Calculated properties

the study of a defect (r2SCAN+rVV10, against HSE06's band edges, with one trapped carrier's self-interaction removed) run on Cd7ZnTe8 in F-43m, Tl on Cd's site finished: defect formation enthalpy at mid-gap E_F under the growth conditions most favourable to the defect = 0.58 eV, defect formation energy E_f (most stable site, E_F at mid-gap, growth conditions favoring the defect) = 0.55 eV
r2SCAN+rVV10 run on Ge2SiSe6 in I-42d finished: theoretical lowest direct bandgap = 2.05 eV
r2SCAN run on Tb5NiPb3(21-32) in P6_3/mcm, ISPIN = 1 finished: workfunction = 3.42 eV
r2SCAN, harmonic run on KTlGeTe5 in I4/mcm finished: minimum optical phonon frequency at q = 0 (r2SCAN, imaginary given as negative) = -18 cm-1, r2SCAN wavenumber of the highest optical mode at Γ excluding the non-analytical term = 215 cm-1, ω_min at cell-doubling q-points (r2SCAN, negative if imaginary) = -16 cm-1, frequency of the leading phonon instability in r²SCAN (negative, 0 if no mode is unstable) = -18 cm-1, maximum phonon frequency (r2SCAN) = 221 cm-1
r2SCAN run on Cu2ZnSnTe2Se2 in C2 finished: E_form = -0.35 eV/atom
r2SCANh run on Ag8HgCd3Zn12Ga8S32 in P1 finished: theoretical band gap including spin-orbit coupling = 2.56 eV, volumetric mass density = 4.60 g/cm³, decomposition energy (negative if stable) = 9 meV per atom
r2SCAN+U+rVV10 run on CdFeCl4 in P-42c (remark: the magnetic order is undecided) finished: magnetization M = 0.00 μB/atom
RPA, on RPBE's structures run on Ta3GaN(001) in Cmcm, sites: 1 finished: H adsorption energy (RPA) = -1.05 eV
the study of adsorption in HSE06 (starting from r2SCAN's structures) run on Ag2CdSiTeS3(010) in Cm finished: E_ads of CO (HSE06) = -0.24 eV
HSE06 run on CsAuI2Cl in I4/mmm finished: theoretical lowest direct bandgap = 0.85 eV, theoretical band gap including spin-orbit coupling = 0.74 eV
HSE06 run on Hf2ZrN4 in C2/m finished: theoretical lowest direct bandgap = 1.86 eV
r2SCAN run on BaMg2Au3 in P6/mmm finished: volumetric mass density = 9.35 g/cm³, decomposition energy (negative if stable) = 100 meV per atom, E_coh = 3.21 eV/atom, Fermi-level density of states = 0.46 per eV per atom